Simulation summary

1. AlPt5 (space group Cmmm): WC density of states within about 0.2 eV of the Fermi level 0.822 states/eV per atom